First-principles data

MoAlGe (Fdd2), slab: large
functional: r2SCAN
remark: +0.54 eV and +0.44 eV on other faces
E$_{ads}$(N) − E$_{ads}$(O) (r2SCAN): 0.133 eV